Simulation summary

DFT-r2SCAN gives orthorhombic MnTi₂CrZr₂ (#63) a bulk modulus of 140 GPa. PET-OMAD-S (machine-learned potential) predicts that orthorhombic Mg₃Cd₂S₃Se₂ (#44) has a bulk modulus of 53 GPa. SevenNet-0 (machine-learned potential) predicts that trigonal SnLi₂F₆ (#162) (cell parameters taken from Li₂PbF₆) has a bulk modulus of 41 GPa. DFT-PBEsol predicts that Hf3Zr2NbN6 (P3m1) has a bulk modulus of 282 GPa. PET-OMat-S (machine-learned potential) predicts that monoclinic In₅P₃As₂ (#5) has a bulk modulus of 53 GPa. DFT-r2SCAN gives CePtSi (P63/mmc) (on the lattice of CeNiSi) a bulk modulus of 188 GPa. HSEsol predicts that trigonal Zr₆C (#162) has a bulk modulus of 111 GPa. SevenNet-0 (machine-learned potential) gives orthorhombic CrCaF₅ (#71) a bulk modulus of 76 GPa. MACE-MPA-0 (machine-learned potential) predicts that YHfPt6 (Cmmm) (Cmmm order) has a bulk modulus of 215 GPa. MACE-MPA-0 (machine-learned potential) predicts that tetragonal Ga₄Ta₂Sc (#139) has a bulk modulus of 123 GPa. DFT-r2SCAN gives tetragonal Zr₂CuSb₃ (#115) a bulk modulus of 98 GPa. EAM (force field) predicts that tetragonal CuNi₂Au₄Co (#99) has a bulk modulus of 145 GPa. HISS gives tetragonal Al₃MgBa (#119) a bulk modulus of 49 GPa. SevenNet-0 (machine-learned potential) gives cubic Pt₃IrMo₁₂ (#202) a bulk modulus of 278 GPa. PET-OMat-S (machine-learned potential) gives orthorhombic LiNi₃ (#25) a bulk modulus of 136 GPa. DFT-r2SCAN predicts that cubic SnSrS₃ (#221) has a bulk modulus of 63 GPa.